Calculated properties

Within LDA, the ordered Sn0.5Si0.5O2(010) surface (space group Cmmm, no. 65) (12.9-Å-thick slab) is found to have an E_vac − E_CBM of 5.97 eV.
the orthorhombic LaO3Sc(100) surface (5.8-Å-thick slab) was studied in SevenNet-l3i5 (machine-learned potential), where its γ_surf equals 0.95 J m-2.
monoclinic Ga2O3 was studied in HSE06@PBE, where its calculated band gap E_g equals 4.31 eV. In the lab, it shows a band gap of 4.8 eV.
A (10-11) surface slab of Te (ca. 15 Å thick, outermost tellurium exchanged for sulfur) was studied in PBE, where its N(E) within ~0.2 eV of E_F equals 0.460 states/eV per atom.
the ordered PbS0.5Se0.5(11-20) surface (space group R-3m, no. 166) (6.4-Å-thick slab) was studied in WC, where its E_vac − E_F equals 4.24 eV.
Within SevenNet-0 (machine-learned potential), a neutral Mo monovacancy (VMo) in MoN2Nb (space group P-6m2, no. 187) (36-atom supercell, elemental reference states) is found to have a formation enthalpy of -0.33 eV.
Within rVV10, MoSeTe (space group P-3m1, no. 164) is found to have a calculated band gap E_g of 0.37 eV.
Within PET-OMAD-S (machine-learned potential), Cl2ILi3 (space group I4/mmm, no. 139) (remark: without LO-TO splitting) is found to have a maximum zone-center phonon frequency (no LO-TO splitting) of 354 1/cm.